compound & space group & theory & remark & result \\
\hline
tetragonal KMgP & P4/nmm & PET-OMat-S (machine-learned potential) & - & C$_{44}$ 15.31 GPa; polycrystalline Poisson's ratio ν (Hill average) 0.219; polycrystalline longitudinal sound velocity 5.248 km/s; transverse sound velocity v$_t$ of the polycrystalline aggregate 3.147 km/s; θ$_D$^el 352.6 K \\
cubic Al$_2$RhRu & Fm$\bar{3}$m & PBEsol & - & C$_{44}$ 126.5 GPa; direction-averaged Drude plasma frequency 6.318 eV; product of resistivity and electron mean free path, averaged over directions 10.78 10⁻¹⁶ Ω m²; polycrystalline Poisson's ratio ν (Hill average) 0.256; polycrystalline longitudinal sound velocity 6.894 km/s; transverse sound velocity v$_t$ of the polycrystalline aggregate 3.947 km/s \\
tetragonal NiSi$_2$Ti & P4/mmm & PET-OMat-S (machine-learned potential) & - & C$_{44}$ 60.49 GPa; polycrystalline Poisson's ratio ν (Hill average) 0.341; polycrystalline longitudinal sound velocity 6.356 km/s; transverse sound velocity v$_t$ of the polycrystalline aggregate 3.126 km/s; θ$_D$^el 446.5 K \\
tetragonal S$_2$SeTe$_2$Zn$_5$ & I$\bar{4}$m2 & PET-OMAD-S (machine-learned potential) & - & C$_{44}$ 37.67 GPa; polycrystalline Poisson's ratio ν (Hill average) 0.301; polycrystalline longitudinal sound velocity 4.347 km/s; transverse sound velocity v$_t$ of the polycrystalline aggregate 2.320 km/s; θ$_D$^el 270.8 K \\
tetragonal Hf$_2$N$_4$Si & I$\bar{4}$2d & PET-OMAD-S+D3(BJ) (machine-learned potential) & - & C$_{44}$ 117.2 GPa; polycrystalline Poisson's ratio ν (Hill average) 0.302; polycrystalline longitudinal sound velocity 6.005 km/s; transverse sound velocity v$_t$ of the polycrystalline aggregate 3.196 km/s; θ$_D$^el 465.6 K \\
trigonal SSe$_2$Sn$_3$ & P$\bar{3}$m1 & MACE-MPA-0 (machine-learned potential) & - & C$_{44}$ 33.30 GPa; polycrystalline Poisson's ratio ν (Hill average) 0.326; polycrystalline longitudinal sound velocity 3.678 km/s; transverse sound velocity v$_t$ of the polycrystalline aggregate 1.870 km/s; θ$_D$^el 208.4 K \\
trigonal HgSe$_2$Zn & P3m1 & PBEsol & - & C$_{44}$ 16.78 GPa; polycrystalline Poisson's ratio ν (Hill average) 0.349; polycrystalline longitudinal sound velocity 3.424 km/s; transverse sound velocity v$_t$ of the polycrystalline aggregate 1.650 km/s; θ$_D$^el 187.4 K \\
tetragonal Ni$_2$ScV & P4/mmm & SevenNet-l3i5 (machine-learned potential) & - & C$_{44}$ 53.45 GPa; polycrystalline Poisson's ratio ν (Hill average) 0.386; polycrystalline longitudinal sound velocity 5.858 km/s; transverse sound velocity v$_t$ of the polycrystalline aggregate 2.522 km/s; θ$_D$^el 351.1 K \\
trigonal Hg$_3$S$_2$Se & P3m1 & r2SCAN & doubtful & C$_{44}$ 11.98 GPa; polycrystalline Poisson's ratio ν (Hill average) 0.385; polycrystalline longitudinal sound velocity 3.111 km/s; transverse sound velocity v$_t$ of the polycrystalline aggregate 1.346 km/s; θ$_D$^el 150.6 K \\
cubic Li$_2$MgPb & Fm$\bar{3}$m & PBEsol & - & C$_{44}$ 41.20 GPa; polycrystalline Poisson's ratio ν (Hill average) 0.243 \\
ScBiMn2O6 & R3 & SevenNet-l3i5 (machine-learned potential) & - & C$_{44}$ 45.30 GPa \\
cubic Hf$_2$O$_7$Sb$_2$ & Fd$\bar{3}$m & PBEsol & - & C$_{44}$ 71.71 GPa; polycrystalline Poisson's ratio ν (Hill average) 0.296; polycrystalline longitudinal sound velocity 5.731 km/s; transverse sound velocity v$_t$ of the polycrystalline aggregate 3.084 km/s; θ$_D$^el 432.8 K \\
Ca3GaN3 & P4/mmm & MACE-MPA-0 (machine-learned potential) & - & C$_{44}$ 31.73 GPa \\
rhombohedral Ba$_2$Ge$_3$O$_{12}$Zr$_2$ & R$\bar{3}$ & PET-OMat-S (machine-learned potential) & - & C$_{44}$ 48.75 GPa; polycrystalline Poisson's ratio ν (Hill average) 0.321; polycrystalline longitudinal sound velocity 5.250 km/s; transverse sound velocity v$_t$ of the polycrystalline aggregate 2.696 km/s; θ$_D$^el 384.7 K \\
tetragonal GePRu$_4$ & P4mm & PET-OMat-S (machine-learned potential) & - & C$_{44}$ 58.15 GPa; polycrystalline Poisson's ratio ν (Hill average) 0.330; polycrystalline longitudinal sound velocity 5.878 km/s; transverse sound velocity v$_t$ of the polycrystalline aggregate 2.962 km/s; θ$_D$^el 407.3 K \\
trigonal Ge$_4$SiSn & P3m1 & PET-OMat-S (machine-learned potential) & - & C$_{44}$ 32.77 GPa; polycrystalline Poisson's ratio ν (Hill average) 0.226; Vickers hardness H$_V$ from an empirical formula 5.439 GPa; polycrystalline longitudinal sound velocity 4.600 km/s; transverse sound velocity v$_t$ of the polycrystalline aggregate 2.739 km/s; θ$_D$^el 307.9 K \\